First-principles data

monoclinic thorium tellurite [P21/c]; r2SCAN; m*_DOS (electrons): 3.3 m_e; CB effective density of states at 300 K: 1.5e+20 cm^-3; E_CB2 − E_CB1: 0.00 eV; hole mass: 6.4 m_e; hole density-of-states effective mass: 9.0 m_e; effective density of states at the valence band edge at 300 K: 6.7e+20 cm^-3
orthorhombic BaTi4N6 [Cmcm]; r2SCAN; m*_DOS (electrons): 2.0 m_e; CB effective density of states at 300 K: 7.1e+19 cm^-3; E_CB2 − E_CB1: 0.00 eV; hole mass: 1.2 m_e; hole density-of-states effective mass: 2.3 m_e; effective density of states at the valence band edge at 300 K: 8.9e+19 cm^-3
KNa2PS4 [I-42m]; r2SCAN+rVV10; m*_DOS (electrons): 0.69 m_e; CB effective density of states at 300 K: 1.4e+19 cm^-3; E_CB2 − E_CB1: 1.72 eV; hole mass: 2.0 m_e; hole density-of-states effective mass: 3.9 m_e; effective density of states at the valence band edge at 300 K: 1.9e+20 cm^-3
monoclinic Sr2YMoO6 [P21/c]; r2SCAN+U; m*_DOS (electrons): 0.99 m_e; CB effective density of states at 300 K: 2.5e+19 cm^-3; energy distance to the next-lowest conduction band with the same spin orientation: 0.00 eV; spin splitting between the conduction band edges: 0.53 eV; hole mass: 3.7 m_e; hole density-of-states effective mass: 3.1 m_e
triclinic BaVO3 [P1]; r2SCAN+U; m*_DOS (electrons): 7.0 m_e; CB effective density of states at 300 K: 4.6e+20 cm^-3; energy distance to the next-lowest conduction band with the same spin orientation: 0.01 eV; hole mass: 1.8 m_e; hole density-of-states effective mass: 5.1 m_e; effective density of states at the valence band edge at 300 K: 2.9e+20 cm^-3
monoclinic C14H16N2O2S4 [P21/c]; r2SCAN+rVV10; m*_DOS (electrons): 6.9 m_e; CB effective density of states at 300 K: 4.5e+20 cm^-3; E_CB2 − E_CB1: 0.00 eV; hole mass: 20 m_e; hole density-of-states effective mass: 14 m_e; effective density of states at the valence band edge at 300 K: 1.3e+21 cm^-3
tetragonal Li4US5 [I4/m]; r2SCAN; m*_DOS (electrons): 32 m_e; CB effective density of states at 300 K: 4.6e+21 cm^-3; E_CB2 − E_CB1: 0.04 eV; hole mass: 1.7 m_e; hole density-of-states effective mass: 6.6 m_e; effective density of states at the valence band edge at 300 K: 4.3e+20 cm^-3
tetragonal Ca4Sb2Te [I-42d]; r2SCAN+rVV10; m*_DOS (electrons): 5.0 m_e; CB effective density of states at 300 K: 2.8e+20 cm^-3; E_CB2 − E_CB1: 0.00 eV; hole mass: 0.46 m_e; hole density-of-states effective mass: 0.71 m_e; effective density of states at the valence band edge at 300 K: 1.5e+19 cm^-3
monoclinic calcium fluorotitanate [C2/m]; r2SCAN; m*_DOS (electrons): 26 m_e; CB effective density of states at 300 K: 3.3e+21 cm^-3; E_CB2 − E_CB1: 0.00 eV; hole mass: 6.6 m_e; hole density-of-states effective mass: 13 m_e; effective density of states at the valence band edge at 300 K: 1.2e+21 cm^-3
triclinic KMo2SbO8 [P-1]; r2SCAN; m*_DOS (electrons): 9.9 m_e; CB effective density of states at 300 K: 7.8e+20 cm^-3; E_CB2 − E_CB1: 0.11 eV; hole mass: 1.3 m_e; hole density-of-states effective mass: 3.2 m_e; effective density of states at the valence band edge at 300 K: 1.4e+20 cm^-3
KSr2F6 [Immm]; r2SCAN; m*_DOS (electrons): 4.5 m_e; CB effective density of states at 300 K: 2.4e+20 cm^-3; hole mass: 3.9 m_e; hole density-of-states effective mass: 8.3 m_e; effective density of states at the valence band edge at 300 K: 6e+20 cm^-3; ΔE to next VB (same spin): 0.01 eV
monoclinic Rb2BiNpTe4 [P2/m]; r2SCAN+rVV10; m*_DOS (electrons): 0.54 m_e; CB effective density of states at 300 K: 1e+19 cm^-3; energy distance to the next-lowest conduction band with the same spin orientation: 0.00 eV; hole mass: 2.2 m_e; hole density-of-states effective mass: 2.3 m_e; effective density of states at the valence band edge at 300 K: 8.5e+19 cm^-3
orthorhombic BaLaCuTeS2 [Cmcm]; r2SCAN+rVV10; m*_DOS (electrons): 0.90 m_e; CB effective density of states at 300 K: 2.1e+19 cm^-3; E_CB2 − E_CB1: 0.35 eV; hole mass: 0.74 m_e; hole density-of-states effective mass: 1.5 m_e; effective density of states at the valence band edge at 300 K: 4.4e+19 cm^-3
Tl2SrO4 [Pnma]; r2SCAN; m*_DOS (electrons): 0.18 m_e; CB effective density of states at 300 K: 1.9e+18 cm^-3; E_CB2 − E_CB1: 1.68 eV; hole mass: 2.2 m_e; hole density-of-states effective mass: 2.4 m_e; effective density of states at the valence band edge at 300 K: 9.3e+19 cm^-3
CuCdCl4·4H2O [P-1]; r2SCAN+rVV10; m*_DOS (electrons): 20 m_e; CB effective density of states at 300 K: 2.3e+21 cm^-3; energy distance to the next-lowest conduction band with the same spin orientation: 2.36 eV; hole mass: 3.8 m_e; effective mass of holes within the layers: 2.5 m_e; hole density-of-states effective mass: 6.0 m_e
monoclinic K2CaCd2O4 [C2/m]; r2SCAN; m*_DOS (electrons): 0.55 m_e; CB effective density of states at 300 K: 1e+19 cm^-3; E_CB2 − E_CB1: 2.39 eV; hole mass: 4.0 m_e; hole density-of-states effective mass: 5.7 m_e; effective density of states at the valence band edge at 300 K: 3.4e+20 cm^-3